InSbTe₂ [R3m]
functional: WC
remark: doubtful: it includes the strain energy of another functional's geometry
formation energy: -0.14 eV/atom

InN₄Sc₂Y [Imma], Hg atom occupying an In lattice site, 1 of 4 replaced
functional: GGA-PBEsol
remark: doubtful: the moment doesn't fit the electron count, so bands are partly filled on this k-mesh
net spin moment of the cell: 0.883 μB
largest spin moment on one atom: 0.095 μB

alpha-divanadium pentoxide, Ir atom occupying a vanadium lattice site, 1 of 8 replaced
functional: r²SCAN
substitution energy: 6.98 eV

In7P4Sb3 [P1], neutral P vacancy (site 3 of 4), 28-atom cell, from the pure elements
functional: r2SCAN+SOC
remark: doubtful: it includes the strain energy of another functional's geometry
formation energy: 2.45 eV

La3IrPt [C2/m], Fe substituting for Pt, 1 in 6
functional: HSE06
density of states within about 0.4 eV of the Fermi level: 0.568 states/eV per atom

Al₂B₂Fe₂Pd [Cmmm], neutral B vacancy, 35-site supercell
functional: HISS
remark: doubtful
net spin moment of the cell: 18.97 μB

C₄MoTi₂W [R3m], (112̄0) facet, slab thickness = 4.6 Å
functional: HSE06
theoretical band gap: 0.00 eV

Al₃GaIn₄Sb₈ [R3m], neutral Ga-on-In antisite (site 1 of 2), 32-atom supercell, referenced to the pure elements
functional: GGA-PBEsol
formation energy: -0.09 eV

Ti2Au [I4/mmm], (001) surface, 11.1 Å film
functional: GGA-PBEsol
theoretical band gap: 0.00 eV

MgPbSSe [P6̄m2]
functional: r²SCAN
theoretical band gap: 1.03 eV

ordered Ta₀.₅Nb₀.₅W [Fm3̄m], (110) facet, slab thickness = 6.8 Å
functional: GGA-PBEsol
surface energy: 3.17 J/m2

SrCoO2Br [Cmcm], Te substituting for Br, 1 in 6
functional: GGA-PBEsol
density of states within about 0.4 eV of the Fermi level: 0.546 states/eV per atom
spin polarisation near the Fermi level: -78.43 %
net spin moment of the cell: 10.93 μB
largest spin moment on one atom: 1.537 μB

Ag3Br2Cl2 [P-1], (110) surface, 9.2 Å film
functional: LDA
remark: doubtful: it includes the strain energy of another functional's geometry
surface energy: 0.28 J/m2

Bi₄Ti [P4/mcc], (100) facet, slab thickness = 13.9 Å
functional: r²SCAN
work function: 4.40 eV

CCrN₅Nb₅ [Pm], Ti atom occupying a Nb lattice site (site 2 of 5), 1 of 10 replaced
functional: r²SCAN
remark: not the ground state
substitution energy: -1.35 eV

MoSbTi₂ [P4/mmm], Ag atom occupying a Ti lattice site, 1 of 16 replaced
functional: GGA-PBEsol
substitution energy: 1.85 eV